Simulation summary

adsorbate-free RuAl(110), ordered monolayer of the carboxylic acid C13H26O2 (R-COOH → RCOO* + ½ H2, R = dodecyl), 5.32 molecules per nm², 2 per cell | rev-vdW-DF2 (remark: this kind of calculation missed its lab check; r2SCAN+rVV10's magnetism here may be an artefact) | monolayer thickness (from the uncoated surface's top atom to the molecules', not counting H) 16.0 Å